Simulation summary

According to r²SCAN, with independent particles, tetragonal Al15 Co17 (P4/mmm, tetragonal) has a k_film(248 nm) of 1.61 and an optical constant n of the film at a wavelength of 248 nm of 2.93.
At the r²SCAN with the gap of HSE06, with independent particles level, orthorhombic Cs2 Te4 Zn3 (Ibam, orthorhombic) shows a k_film(248 nm) of 1.71 and an optical constant n of the film at a wavelength of 248 nm of 2.63.
According to r²SCAN, with independent particles, triclinic Ba2 Nb10 O32 Ta5 (P1, triclinic) has a k_film(248 nm) of 1.36 and an optical constant n of the film at a wavelength of 248 nm of 3.00.
At the r²SCAN+U with the gap of HSE06, with independent particles level, monoclinic Ge2 Mn5 O20 Ti3 (P2/m, monoclinic) shows a k_film(248 nm) of 1.58 and an optical constant n of the film at a wavelength of 248 nm of 2.90.
According to r²SCAN with the gap of HSE06, with independent particles, LaWB4 (Pbam) has a k_film(248 nm) of 2.23 and an optical constant n of the film at a wavelength of 248 nm of 2.74.
According to r²SCAN with the gap of HSE06, with independent particles, monoclinic Al3 Te5 (P21/c, monoclinic) has a k_film(248 nm) of 2.04 and an optical constant n of the film at a wavelength of 248 nm of 3.00.
According to r²SCAN+rVV10 with the gap of HSE06, with independent particles, tetragonal Be1 Li2 Sn1 Te4 (I-42m, tetragonal) has a k_film(248 nm) of 1.36 and an optical constant n of the film at a wavelength of 248 nm of 2.88.
According to r²SCAN+U with the gap of HSE06, with independent particles, MgV3O6 (P1) has a k_film(248 nm) of 0.30 and an optical constant n of the film at a wavelength of 248 nm of 2.28.
According to r²SCAN+U with the gap of HSE06, with independent particles, monoclinic Mo2 O12 Y5 (C2, monoclinic) has a k_film(248 nm) of 0.49 and an optical constant n of the film at a wavelength of 248 nm of 2.12.
At the r²SCAN with the gap of HSE06, with independent particles level, orthorhombic Cs2 Mg1 Te4 Zn2 (Ibam, orthorhombic) shows a k_film(248 nm) of 1.49 and an optical constant n of the film at a wavelength of 248 nm of 2.95.
At the r²SCAN, with independent particles level, Pb3Re3O11 (Pn-3) shows a k_film(248 nm) of 0.89 and an optical constant n of the film at a wavelength of 248 nm of 2.12.
At the r²SCAN, with independent particles level, tetragonal Ba1 Os2 P2 (I4/mmm, tetragonal) shows a k_film(248 nm) of 1.33 and an optical constant n of the film at a wavelength of 248 nm of 2.36.